Calculated properties

| formula | space group | theory | result | observed |
|---|---|---|---|---|
| CrPSe3S | C2/m | r2SCAN+rVV10 | hydrostatic pressure coefficient of the energy gap -47.2 meV/GPa; computed slope of E_g versus the natural logarithm of volume 1.08 eV; computed direct band gap deformation potential ∂E_g,dir/∂ln V 1.08 eV; slope of ln(magnetic moment) vs. ln(volume) 0.13; inverse volume compressibility 22.8 GPa | - |
| krausite (KFe(SO4)2·H2O) | - | r2SCAN+U | hydrostatic pressure coefficient of the energy gap 26.5 meV/GPa; computed slope of E_g versus the natural logarithm of volume -0.70 eV; computed direct band gap deformation potential ∂E_g,dir/∂ln V -0.71 eV; slope of ln(magnetic moment) vs. ln(volume) 0.00; inverse volume compressibility 26.5 GPa | - |
| Ga2GeSe4 | Cccm | r2SCAN | hydrostatic pressure coefficient of the energy gap 0.7 meV/GPa; computed slope of E_g versus the natural logarithm of volume -0.03 eV; inverse volume compressibility 39.6 GPa | - |
| CdCl2-type CoCl2 | - | r2SCAN+U+rVV10 | hydrostatic pressure coefficient of the energy gap -28.6 meV/GPa; computed slope of E_g versus the natural logarithm of volume 0.67 eV; computed direct band gap deformation potential ∂E_g,dir/∂ln V 0.85 eV; slope of ln(magnetic moment) vs. ln(volume) 0.02; inverse volume compressibility 23.3 GPa | bulk modulus 22.9 GPa |